DFT results

crystal	space group	system	method	remark	result
gaseous SnH3(SiH3)	-	name: trihydrido(silyl)tin	ωB97X-D3(BJ)	-	zero-point vibrational energy (ZPVE) 1.233 eV; harmonic wavenumber of the lowest-frequency vibration 95 1/cm; largest harmonic wavenumber 2252 1/cm
reaction Ir(cyclo[CH2CHCHCHCHCH])(EtCp)* → Ir(EtCp)* + cyclo[CH2CHCHCHCHCH]* on Ir(211)	-	-	RPBE//rev-vdW-DF2	this method puts whole depositions too far uphill	Δ_rE for separately adsorbed species -0.86 eV
amorphous InGaZnO4 generated with a cooling rate of 3 K/ps	-	O atom (neighbours Ga at 1.86 Å (which has 4 O), Zn at 2.02 Å (4 O), Zn at 2.08 Å (4 O), Zn at 2.17 Å (4 O); 2.56 Å from the defect) at an O vacancy (charge +2; the missing O was bonded to 1 In and 2 Ga; nearest metals Ga at 2.4 Å, Zn at 2.7 Å, Ga at 2.7 Å, In at 2.8 Å and Zn at 2.8 Å)	HSE06 ΔSCF on r2SCAN geometries	not checked against measurements; a learned potential made the glass; without the cell's charged background, about 0.2 eV higher per unit of positive charge	ΔE_B(O 1s) with respect to the pristine-film O average 0.57 eV
gas-phase reaction Sn(acnac)2 → Sn(acnac) + acnac	-	acnac: 4-methylamino-3-penten-2-onato	a collision-limit estimate on r2SCAN-D4//PBE0-D3(BJ)	not checked against measurements	upper-bound log10 k(p→∞) at 200 °C, with k in s⁻¹ -12.3; upper-bound log10 k(p→∞) at 300 °C, with k in s⁻¹ -6.4; upper-bound log10 k(p→∞) at 400 °C, with k in s⁻¹ -2.3
reactant complex of the gas-phase reaction Hf(CH3O)3Cp + cyclo[OSiH2OSiH2] → Hf(OSiH2OSiH2OCH3)(CH3O)2Cp	-	singlet; second reactant: a molecular model of a siloxane ring of two Si; surface modeled: silica	ωB97X-D3(BJ)	-	Hf–O separation for the bond that undergoes scission in the reaction 2.11 angstrom; bond order (Mayer) of the Hf–O bond broken on going from reactants to products 0.53; Si–O separation for the bond that undergoes scission in the reaction 1.71 angstrom; bond order (Mayer) of the Si–O bond broken on going from reactants to products 1.00; Hf–O distance (bond formed in the reaction) 3.87 angstrom; Mayer bond order of the Hf–O bond formed in the reaction 0.00
gaseous NbOF	-	name: fluorooxoniobium	ωB97M-V//ωB97X-D3(BJ)	-	lowest-energy spin multiplicity 3
Al (111) surface, no adsorbates	-	etch step HBr(g) → Br (on 1 Al) + H (on 3 Al) (HBr breaking its H-Br bond), A = 1.10 nm² per surface cell	transition-state theory on RPBE//r2SCAN+rVV10	not checked against measurements	log10 r (r in s⁻¹ per free site) from the gas phase at 1 Torr, 600 °C 2.5
single In_Mo defect on a site 2.3 Å under the stepped (321) surface of Mo	-	-	BEEF-vdW on rescaled rev-vdW-DF2 geometries	the same calculation in rev-vdW-DF2 missed its lab check on pure metals	ΔE for host + InH3(g) → host with In in place of one Mo + 3/2 H2(g) + Mo(s) -0.70 eV; segregation energy ΔE_seg referenced to a like site 4.0 Å beneath the surface (negative values favour this site) 0.23 eV
one-electron reduction of [MoO2(OH)(H2O)3]⁺ to [MoO(OH)2(H2O)3]⁺ with uptake of one H⁺ in water	-	-	r2SCAN-D4/SMD//B3LYP-D4 with 12 explicit outer waters	the method's mean absolute error on like measurements is 0.30 V	standard potential E° vs. SHE -0.16 V
(2×2) N-adatom reconstruction of GaN(0001) (otherwise H-covered)	-	reaction NH2* + H* → NH3(g) (recombinative desorption) at an adatom and the nearest rest atom (N-H and Ga-NH2), lateral cell area of 1.05 nm²	r2SCAN+rVV10	-	transition-state interatomic distance of the H–N bond made in the reaction 1.27 angstrom; transition-state interatomic distance of the N–H bond broken in the reaction 1.44 angstrom; transition-state interatomic distance of the Ga–N bond broken in the reaction 2.06 angstrom; lower bound on the imaginary mode frequency at the first-order saddle point 1250 1/cm
otherwise H-covered (000-1) surface of 4H-SiC	-	reaction SiH3* → SiH3(g) (desorption of a radical) at a surface C atom, adjacent C-H group, surface supercell of 0.98 nm²	rev-vdW-DF2//r2SCAN+rVV10	not checked against measurements	desorption energy, ΔE_des 3.97 eV
diamond cubic Si	Fd-3m	Ag on Si's site, net spin 1 μB at charge 0 and 2 μB at charge -1	DD-r2SCAN	the spin is unsure; such values missed their lab check	vertical emission energy for radiative capture of an electron by the defect in charge state 0 0.37 eV; vertical photoionisation energy for electron release from charge state -1 0.56 eV; photon energy of vertical emission on hole capture at charge -1, if radiative 0.58 eV; vertical optical transition energy for hole ionization at q = 0 0.78 eV